Simulation summary

formula, space group, method, result
Sr₂MnAlTe₅, Cmc2₁, r2SCAN+rVV10, magnitude of e²qQ/h at the Al site 3.31 MHz; highest Al NQR frequency 0.919 MHz
ZnSbO₂Cl, P2₁/m, r2SCAN+rVV10, magnitude of e²qQ/h at the Sb site 409 MHz; highest Sb NQR frequency 122 MHz; Vzz at the Cl nucleus 11.5 ×10²¹ V/m²; Cl-site field-gradient asymmetry parameter 0.08; magnitude of e²qQ/h at the Cl site 22.6 MHz; highest Cl NQR frequency 11.3 MHz